crystal  symmetry  theory  polycrystalline transverse sound velocity [km s⁻¹]  Debye characteristic temperature from elastic data [K]
MoWSe6  C2/m  PET-OMAD-S (machine-learned potential)  2.498  296.5
La6Al2CO  Fm-3m  PBEsol  2.649  296.0